| compound | symmetry | case | method | remark | formation energy [eV] |
|---|---|---|---|---|---|
| tetragonal Hf3ZrO8 | I-42m | neutral oxygen monovacancy (next to 2 Hf), 24-atom supercell, elemental reference states | MACE-MPA-0 (machine-learned potential) | - | 5.9 |
| AlF3 | Cmcm | neutral F vacancy (site 2 of 4), 24-atom cell, F-rich | PBE+D3(BJ) | doubtful: it includes the strain energy of another functional's geometry | 6.8 |
| beta-pyrochlore CsOs2O6 | - | neutral cesium monovacancy, 36-atom supercell, elemental reference states | PBEsol | - | 3.7 |
| theta-Al2O3 | - | neutral aluminum monovacancy (6-fold site), 30-atom supercell, O-rich conditions | PBE | doubtful: it includes the strain energy of another functional's geometry | 4.7 |
| Mo4SSeTe6 | - | neutral antisite tellurium on the molybdenum sublattice (next to 2 Mo, 1 Se and 5 Te) in a sheet, 24-atom supercell, elemental reference states | PET-OMat-S (machine-learned potential) | - | 2.9 |
| B1 TaC | - | neutral carbon monovacancy, 32-atom supercell, Ta-rich conditions | SevenNet-0 (machine-learned potential) | - | -0.5 |
| trigonal ZrTiS2Se2 | P-3m1 | neutral sulfur monovacancy, 24-atom supercell, elemental reference states | PET-MAD-S 1.6 (machine-learned potential) | doubtful: it includes the strain energy of another functional's geometry | 2.4 |
| rhombohedral TiTaSi2 | R-3m | neutral antisite tantalum on the titanium sublattice, 28-atom supercell, elemental reference states | PBE | - | 0.9 |
| triclinic TiNbCN | P-1 | neutral antisite nitrogen on the carbon sublattice, 32-atom supercell, elemental reference states | PBEsol | - | -1.5 |
| orthorhombic SiC | Cmmm | neutral interstitial fluorine atom, 28-atom supercell, C-rich conditions | PBE+D3(BJ) | - | -1.7 |
| B20 CoSi | P213 | neutral Si vacancy, 32-atom cell, Si-rich | r²SCAN | - | 2.2 |
| rhombohedral Al2NP | R-3m | neutral antisite aluminum on the phosphorus sublattice, 28-atom supercell, elemental reference states | PBEsol | - | 0.8 |